Crystal; Symmetry; Functional; Result
orthorhombic Sr3PtP2; Pnma, #62; r2SCAN+rVV10; "average Bader charge of Sr 1.36 e; average Bader charge of Pt -1.05 e; average Bader charge of P -1.52 e"
Ca2InSbP; P21/m; r2SCAN+rVV10; "average Bader charge of Ca 1.41 e; average Bader charge of In 0.04 e; average Bader charge of Sb -1.03 e; average Bader charge of P -1.82 e"
cubic Cs2SiBr6; Fm-3m, #225; r2SCAN+rVV10; "average Bader charge of Cs 0.85 e; average Bader charge of Si 2.33 e; average Bader charge of Br -0.67 e"
orthorhombic Y3ReB7; Cmcm, #63; DFT (r2SCAN); "average Bader charge of Y 1.67 e; average Bader charge of Re 0.26 e; average Bader charge of B -0.75 e"
triclinic C10H13CuN3O7; P-1, #2; r2SCAN+rVV10; "average Bader charge of N -1.32 e; average Bader charge of H 0.39 e; average Bader charge of Cu 1.20 e; average Bader charge of C 0.64 e; average Bader charge of O -1.25 e"
hexagonal KCo2In9; P6/mmm, #191; DFT (r2SCAN); "average Bader charge of K 0.77 e; average Bader charge of Co -0.54 e; average Bader charge of In 0.03 e"
Pt3Cu4; R-3; DFT (r2SCAN); "average Bader charge of Pt -0.45 e; average Bader charge of Cu 0.34 e"
tetragonal Nd7Co6Al7; P4/mbm, #127; DFT (r2SCAN); "average Bader charge of Nd 1.20 e; average Bader charge of Co -1.71 e; average Bader charge of Al 0.26 e"
tetragonal ScMnFeC2; I-4m2, #119; DFT (r2SCAN); "average Bader charge of Sc 1.65 e; average Bader charge of Mn 0.73 e; average Bader charge of Fe 0.36 e; average Bader charge of C -1.37 e"
TaFe4Sn; F-43m; DFT (r2SCAN); "average Bader charge of Ta 0.89 e; average Bader charge of Fe -0.20 e; average Bader charge of Sn -0.08 e"
monoclinic C4H8AgNO3S2; P2_1/c, #14; r2SCAN+rVV10; "average Bader charge of Ag 0.48 e; average Bader charge of C -0.10 e; average Bader charge of O -0.58 e; average Bader charge of N 0.87 e; average Bader charge of H 0.09 e; average Bader charge of S 0.06 e"
rhombohedral CsZn4Sb3O12; R3, #146; DFT (r2SCAN); "average Bader charge of Cs 0.86 e; average Bader charge of Zn 1.36 e; average Bader charge of Sb 3.04 e; average Bader charge of O -1.28 e"
tetragonal V2Ru5GaB2; P4/mbm, #127; DFT (r2SCAN); "average Bader charge of V 1.24 e; average Bader charge of Ru -0.50 e; average Bader charge of Ga 0.39 e; average Bader charge of B -0.18 e"
monoclinic C12H16Br2N2Na2O7S2; C2, #5; r2SCAN+rVV10; "average Bader charge of Na 0.90 e; average Bader charge of C -0.06 e; average Bader charge of O -1.34 e; average Bader charge of N -1.29 e; average Bader charge of H 0.27 e; average Bader charge of S 3.18 e"
trigonal ZrTiCSb; P-3m1, #164; DFT (r2SCAN); "average Bader charge of Zr 1.62 e; average Bader charge of Ti 1.51 e; average Bader charge of C -2.14 e; average Bader charge of Sb -0.99 e"
tetragonal Ba2Ti2O5; P4/mmm, #123; r2SCAN+U; "average Bader charge of Ba 1.46 e; average Bader charge of Ti 1.94 e; average Bader charge of O -1.36 e"
Ag7Se3S; Cm; DFT (r2SCAN); "average Bader charge of Ag 0.33 e; average Bader charge of Se -0.56 e; average Bader charge of S -0.64 e"
tetragonal Ba2CaCu3O6; P4/mmm, #123; r2SCAN+U; "average Bader charge of Ba 1.55 e; average Bader charge of Ca 1.58 e; average Bader charge of Cu 0.90 e; average Bader charge of O -1.23 e"
MgCr2O6; Amm2; r2SCAN+U; "average Bader charge of Mg 1.78 e; average Bader charge of Cr 2.14 e; average Bader charge of O -1.01 e"
monoclinic Tl3LaY2Se6; C2/m, #12; r2SCAN+rVV10; "average Bader charge of Tl 0.57 e; average Bader charge of La 1.83 e; average Bader charge of Y 1.95 e; average Bader charge of Se -1.24 e"
triclinic Rb2Zn(H2P2O7)2·2H2O; P-1, #2; DFT (r2SCAN); "average Bader charge of Rb 0.91 e; average Bader charge of Zn 1.47 e; average Bader charge of H 0.66 e; average Bader charge of P 3.87 e; average Bader charge of O -1.50 e"
FeRhAl2; I4/mmm; DFT (r2SCAN); "average Bader charge of Fe -0.82 e; average Bader charge of Rh -2.93 e; average Bader charge of Al 1.87 e"
monoclinic Sr4Pt2Bi5; P2/m, #10; r2SCAN+rVV10; "average Bader charge of Sr 1.40 e; average Bader charge of Pt -1.20 e; average Bader charge of Bi -0.64 e"
monoclinic C13H9N3O; Cc, #9; r2SCAN+rVV10; "average Bader charge of C 0.18 e; average Bader charge of H 0.15 e; average Bader charge of O -1.22 e; average Bader charge of N -0.81 e"